Simulation summary

Calculations on Mg8Pt2Zn in Immm, #71 with DFT-r2SCAN yield a permittivity at 633 nm (ε1) of -11 and a permittivity at 633 nm (ε2) of 17. Calculations on Sc3SnN in Cmmm, #65 with DFT-r2SCAN yield a permittivity at 633 nm (ε1) of 6.1 and a permittivity at 633 nm (ε2) of 15. Calculations on Cu2SnTe4 in I-42m, #121 with r²SCAN+rVV10 yield a permittivity at 633 nm (ε1) of 1.8 and a permittivity at 633 nm (ε2) of 4.2. With DFT-r2SCAN, we obtain for YRu2B2 in Fddd, #70 a permittivity at 633 nm (ε1) of 4.9 and a permittivity at 633 nm (ε2) of 22. Calculations on Y2Au4Al3 in Cmce, #64 with DFT-r2SCAN yield a permittivity at 633 nm (ε1) of -10 and a permittivity at 633 nm (ε2) of 16. With DFT-r2SCAN, we obtain for Ba3Cu4Si2 in C2/m, #12 a permittivity at 633 nm (ε1) of -1.2 and a permittivity at 633 nm (ε2) of 14. With DFT-r2SCAN, we obtain for Mg4Au5Bi in P4/mmm a permittivity at 633 nm (ε1) of -23 and a permittivity at 633 nm (ε2) of 18. With DFT-r2SCAN, we obtain for Sc4C7 in P21/c, #14 a permittivity at 633 nm (ε1) of 12 and a permittivity at 633 nm (ε2) of 15. With DFT-r2SCAN, we obtain for LaIrZn in Pnma, #62 a permittivity at 633 nm (ε1) of 4.0 and a permittivity at 633 nm (ε2) of 25. With r²SCAN+rVV10, we obtain for SbTe2 in Cmce a permittivity at 633 nm (ε1) of -7.8 and a permittivity at 633 nm (ε2) of 27. With DFT-r2SCAN, we obtain for La3Ni4Ga4 in I-43m, #217 a permittivity at 633 nm (ε1) of -0.20 and a permittivity at 633 nm (ε2) of 24. Calculations on ordered YIn0.5Al0.5 in P4/mmm, #123 with DFT-r2SCAN yield a permittivity at 633 nm (ε1) of -4.3 and a permittivity at 633 nm (ε2) of 28. Calculations on Ca2Ag5Zn12 in R-3m with DFT-r2SCAN yield a permittivity at 633 nm (ε1) of -18 and a permittivity at 633 nm (ε2) of 13. Calculations on Ni3C in P6322, #182 with DFT-r2SCAN yield a permittivity at 633 nm (ε1) of 0.30 and a permittivity at 633 nm (ε2) of 12. Calculations on CaIn3Bi4 in C2/m, #12 with r²SCAN+rVV10 yield a permittivity at 633 nm (ε1) of -16 and a permittivity at 633 nm (ε2) of 28. Calculations on GdMo2Al4 in I4/mmm with DFT-r2SCAN yield a permittivity at 633 nm (ε1) of 1.5 and a permittivity at 633 nm (ε2) of 17. With DFT-r2SCAN, we obtain for Mo3Zn2N in P4132, #213 a permittivity at 633 nm (ε1) of 2.2 and a permittivity at 633 nm (ε2) of 23. Calculations on NbFe4P2 in P42/mnm, #136 with DFT-r2SCAN yield a permittivity at 633 nm (ε1) of 3.1 and a permittivity at 633 nm (ε2) of 23. With DFT-r2SCAN, we obtain for Pd3Au2Ga8 in Cmmm, #65 a permittivity at 633 nm (ε1) of -9.2 and a permittivity at 633 nm (ε2) of 22. Calculations on YScMg4 in F-43m, #216 with DFT-r2SCAN yield a permittivity at 633 nm (ε1) of -0.81 and a permittivity at 633 nm (ε2) of 11. Calculations on CaAuIn in P-62m with DFT-r2SCAN yield a permittivity at 633 nm (ε1) of -11 and a permittivity at 633 nm (ε2) of 19. With DFT-r2SCAN, we obtain for LaSc5Al4 in P4/mmm a permittivity at 633 nm (ε1) of -5.0 and a permittivity at 633 nm (ε2) of 28. Calculations on Sc2HfRh3 in Cmmm, #65 with DFT-r2SCAN yield a permittivity at 633 nm (ε1) of -3.1 and a permittivity at 633 nm (ε2) of 11. With DFT-r2SCAN, we obtain for Mg4Ag3Bi in R-3m a permittivity at 633 nm (ε1) of -12 and a permittivity at 633 nm (ε2) of 23.